Simulation summary

Crystal  Case  Theory  Remark  Result
amorphous Si<sub>3</sub>N<sub>4</sub> surface with 4.3 NH<sub>2</sub> nm⁻² and 4.3 NH nm⁻²  reaction [C5H7O2]* + HfCp(OMe)3 → OMe* + [C5H7O2]Hf(C5H5)(OMe)2 (HfCp(OMe)3 = (cyclopentadienyl)trimethoxohafnium) at a full inhibitor layer of acetylacetone (enol) (bound by Hacac + NH2* → C5H7O2* + NH3; 3.4 per nm²), less one molecule per cell,, supercell area 1.16 nm², p<sub>gas</sub> = 10 Pa  transition-state theory on optB88-vdW//r²SCAN+rVV10  not checked against measurements; an unconfirmed saddle; its edge-sharing tetrahedra may be unusually reactive; one patch of a glass that a learned potential made; the slab has a lower form; with estimated vibrations  common logarithm of the forward reaction rate coefficient (per second, from the adsorbed state) at 250 °C -12.5
amorphous HfO<sub>2</sub> with 6.7 OH/nm²  reaction imidazole → N2C3H3* + H* (by N-H scission), supercell area 1.19 nm², p<sub>gas</sub> = 10 Pa  transition-state theory on HSE06-D3(BJ)//r²SCAN+rVV10  r2SCAN+rVV10 missed its lab check on sticking probabilities; one patch of a glass that a learned potential made; with estimated vibrations  common logarithm of the forward reaction rate coefficient (per second, from the adsorbed state) at 250 °C 7.2
amorphous Al<sub>2</sub>O<sub>3</sub> with 7.2 OH/nm²  reaction O-[C2H5]* + MoO2Cl2 → O-MoOCl2(O[C2H5])* at a full inhibitor layer of iodoethane (bound by EtI + H* → C2H5* + HI; 4.5 per nm²), less one molecule per cell,, supercell area 1.11 nm², p<sub>gas</sub> = 10 Pa  transition-state theory on optB88-vdW//r²SCAN+rVV10  not checked against measurements; one patch of a glass that a learned potential made; the slab has a lower form; with estimated vibrations  common logarithm of the forward reaction rate coefficient (per second, from the adsorbed state) at 400 °C -5.2
amorphous SiO<sub>2</sub> with 4.1 OH/nm²  reaction O-H* + Ru(tmm)(CO)3 → O-Ru(CO)3(tmm·H)* (Ru(tmm)(CO)3 = tricarbonyl(trimethylenemethane)ruthenium) at a full inhibitor layer of trimethoxy(propyl)silane (bound by Si(nPr)(OMe)3 + H* → SiC5H13O2* + CH4O; 2.8 per nm²), supercell area 1.45 nm², p<sub>gas</sub> = 10 Pa  transition-state theory on HSE06-D3(BJ)//r²SCAN+rVV10  not checked against measurements; an upper limit; from a constrained structure, not a true saddle; one patch of a glass that a learned potential made; the slab has a lower form; the true top may be higher; with estimated vibrations  common logarithm of the forward reaction rate coefficient (per second, from the adsorbed state) at 250 °C -10.1
clean W(110) surface  reaction Hf(NMe2)4 → C8H23HfN4* + H* (by C-H scission; Hf(NMe2)4 = tetrakis(dimethylamido)hafnium) at a full inhibitor layer of p-toluidine (bound by toluidine → C7H8N* + ½ H2; 2.0 per nm²), supercell area 1.48 nm², p<sub>gas</sub> = 10 Pa  transition-state theory on rev-vdW-DF2//r²SCAN+rVV10  not checked against measurements; an unconfirmed saddle; the inhibitors move aside, over an unknown barrier; with estimated vibrations  common logarithm of the forward reaction rate coefficient (per second, from the adsorbed state) at 250 °C -6.7
hydroxylated m-ZrO<sub>2</sub>(-111) slab carrying 4.5 bridging OH per nm²  reaction O-[C4H12NSi]* + MoO2Cl2 → O-MoOCl2(O[C4H12NSi])* at a full inhibitor layer of bis(dimethylamino)dimethylsilane (bound by SiMe2(NMe2)2 + H* → SiC4H12N* + C2H7N; 2.3 per nm²), supercell area 1.33 nm², p<sub>gas</sub> = 10 Pa  transition-state theory on optB88-vdW//r²SCAN+rVV10  not checked against measurements; from a constrained structure, not a true saddle; the reference layer relaxed to a lower form; the top may be a constrained point on the way into the layer; with estimated vibrations  common logarithm of the forward reaction rate coefficient (per second, from the adsorbed state) at 400 °C -2.9
bare Mo(110)  reaction [C4H9S]* + Mo(CO)6 → [C4H9S]Mo(CO)5* + CO at a full inhibitor layer of butanethiol (bound by BuSH → C4H9S* + ½ H2; 5.9 per nm²), less one molecule per cell,, 1.54 nm² cell, gas at 10 Pa  transition-state theory on optB88-vdW//r²SCAN+rVV10  not checked against measurements; from a constrained structure, not a true saddle; with estimated vibrations  common logarithm of the forward reaction rate coefficient (per second, from the adsorbed state) at 250 °C -14.3
clean Cu(111) surface  reaction Hf(NMe2)4 → Hf(NMe2)3* + NMe2* (Hf(NMe2)4 = tetrakis(dimethylamido)hafnium) at a full inhibitor layer of butylphosphonic acid (bound by BuPO3H2 → PC4H10O3* + ½ H2; 5.4 per nm²), supercell area 1.48 nm², p<sub>gas</sub> = 10 Pa  transition-state theory on rev-vdW-DF2//r²SCAN+rVV10  not checked against measurements; a surface atom is drawn up, over an unknown barrier; from a constrained structure, not a true saddle; its electronic state is in doubt; with estimated vibrations  common logarithm of the forward reaction rate coefficient (per second, from the adsorbed state) at 250 °C -27.6
clean Ru(0001) surface  reaction Hf(NMe2)4 → Hf(NMe2)3* + NMe2* (Hf(NMe2)4 = tetrakis(dimethylamido)hafnium) at a full inhibitor layer of HCOOH (bound by HCOOH → CHO2* + ½ H2; 7.6 per nm²), less one molecule per cell,, supercell area 1.57 nm², p<sub>gas</sub> = 10 Pa  transition-state theory on rev-vdW-DF2//r²SCAN+rVV10  not checked against measurements; the inhibitors move aside, over an unknown barrier; with estimated vibrations  common logarithm of the forward reaction rate coefficient (per second, from the adsorbed state) at 250 °C -2.6
clean (100)-oriented TiN surface  reaction [C6H5N]H* + Mo(NMe2)4 → [C6H5N]Mo(NMe2)3* + HNMe2 (Mo(NMe2)4 = tetrakis(dimethylamido)molybdenum) at a full inhibitor layer of aniline (bound by aniline → C6H6N* + ½ H2; 4.5 per nm²), less one molecule per cell,, supercell area 1.78 nm², p<sub>gas</sub> = 10 Pa  transition-state theory on optB88-vdW//r²SCAN+rVV10  not checked against measurements; with estimated vibrations  common logarithm of the forward reaction rate coefficient (per second, from the adsorbed state) at 250 °C -13.1
amorphous TiO<sub>2</sub> with 4.1 OH per nm² plus the O-MoOF<sub>3</sub>* groups left by O-H* + MoOF<sub>4</sub> → O-MoOF<sub>3</sub>* + HF  reaction MoOF3* + H2 → MoHF3(OH)*, supercell area 1.46 nm², p<sub>gas</sub> = 10 Pa  transition-state theory on rev-vdW-DF2//r²SCAN+rVV10  not checked against measurements; one patch of a glass that a learned potential made; the reference surface relaxed to a lower form; with estimated vibrations  common logarithm of the forward reaction rate coefficient (per second, from the adsorbed state) at 250 °C -4.8